With HSE06 on r2SCAN geometries, we obtain for a single Co impurity in hydrogenated a-SiC with 42% H (ground-state site in each structural model, averaged over models) (remark: not checked against measurements; the glass is a bond-switching model; this method may prefer other sites; charge or spin leaves the guest in some cells) an E(+2/+1) - E_VBM of 0.00 eV.